{"formula": "IrNi5", "sg": "P-62m", "case": "-0.75% biaxial strain in the (0001) plane", "xc": "HSE06", "net magnetic moment [μB/atom]": 0.79}
{"formula": "Mn2InGe", "sg": "#123", "xc": "LDA", "net magnetic moment [μB/atom]": 0.90}
{"formula": "Ta2Pt9Ni", "sg": "#123", "xc": "PBEsol", "net magnetic moment [μB/atom]": 0.06}
{"formula": "Cd2Mn2SeTe3", "sg": "P3m1", "case": "on the lattice of Cd2Zn2SeTe3", "xc": "r2SCAN", "net magnetic moment [μB/atom]": 1.25}